compound & space group & case & method & remark & result \\
\hline
Mo2ZrO8 & - & atomically thin sheet & GLLB-SC & doubtful & harmonic mean of the directional hole effective masses 7.978 m_e \\
tetragonal TaN & I41md & - & DFT (r2SCAN) & - & harmonic mean of the directional hole effective masses 0.189 m_e \\
InB5N6 & P-62m & at 4 GPa & GFN1-xTB (tight binding) & doubtful & harmonic mean of the directional hole effective masses 1.165 m_e \\
Li2CdMn3O8 & R-3m & - & DFT (PBE) & - & harmonic mean of the directional hole effective masses 1.690 m_e; Voigt–Reuss–Hill shear modulus 47.85 GPa; aggregate Young's modulus Y (VRH) 121.5 GPa; c11 222.8 GPa; c12 73.29 GPa; c13 30.58 GPa \\
hexagonal In2PBr & P-6m2 & - & rev-vdW-DF2 & - & harmonic mean of the directional hole effective masses 3.159 m_e \\
KSrCO3F & P-6m2 & +1% biaxial strain in the (0001) plane & DFT (PBEsol) & doubtful & harmonic mean of the directional hole effective masses 1.764 m_e \\
rhombohedral AlInMgO4 & R3m & -2.4% uniaxial strain along [0001] & DFT (PBEsol) & - & harmonic mean of the directional hole effective masses 2.774 m_e; strain energy per atom 4.280 meV atom⁻¹; σ_uniaxial (tensile > 0) -4.899 GPa \\
Cd4HfSnO8 & P2/m & - & TPSS & doubtful & harmonic mean of the directional hole effective masses 1.446 m_e \\
tetragonal TiZrPb2O6 & I4/m & - & optB86b-vdW & - & harmonic mean of the directional hole effective masses 0.675 m_e \\
rhombohedral AlScLa2O6 & R-3 & -1.6% biaxial strain in the (0001) plane & BLYP & doubtful & harmonic mean of the directional hole effective masses 1.764 m_e \\
orthorhombic Al8As7Bi & Pmm2 & - & DFT (PBE) & doubtful & harmonic mean of the directional hole effective masses 0.221 m_e \\
monoclinic TiZr2HfO8 & P2 & - & DFT (PBEsol) & doubtful & harmonic mean of the directional hole effective masses 2.939 m_e \\
CaTiMoO6 & P312 & - & DFT (PBEsol) & doubtful & harmonic mean of the directional hole effective masses 1.849 m_e \\
monoclinic PbHfSi4N8 & Pm & - & GFN1-xTB (tight binding) & doubtful & harmonic mean of the directional hole effective masses 1.881 m_e \\
Y2GeSiO7 & Cm & - & DFT (PBE) & doubtful & harmonic mean of the directional hole effective masses 3.120 m_e \\
tetragonal AlInO3 & I4/mcm & - & DFT (PBEsol) & doubtful & harmonic mean of the directional hole effective masses 2.313 m_e \\
tetragonal SnTiPb2O6 & I4mm & +1% biaxial strain in the (001) plane & revPBE & - & harmonic mean of the directional hole effective masses 0.819 m_e; strain energy per atom 1.545 meV atom⁻¹; mean biaxial stress (tension positive) 1.542 GPa \\
monoclinic ZnCdMg2O4 & Pm & - & AM05 & doubtful & harmonic mean of the directional hole effective masses 0.730 m_e \\
InYTe2Cl2 & - & atomically thin sheet & DFT (PBE) & - & harmonic mean of the directional hole effective masses 0.726 m_e \\
tetragonal SnTiPbSrO6 & P4mm & - & revTPSS & doubtful & harmonic mean of the directional hole effective masses 1.367 m_e \\
rhombohedral GaInSe2 & R3m & - & PBE+D3(BJ) & - & harmonic mean of the directional hole effective masses 0.121 m_e \\
hexagonal GePbC2 & P-6m2 & - & DFT-LDA & doubtful & harmonic mean of the directional hole effective masses 0.171 m_e \\
tetragonal HfZrO4 & P-4m2 & at 12 GPa & DFT-LDA & - & harmonic mean of the directional hole effective masses 1.127 m_e \\
rhombohedral Bi2LiNaO6 & R3 & - & DFT (PBE) & doubtful & harmonic mean of the directional hole effective masses 6.223 m_e \\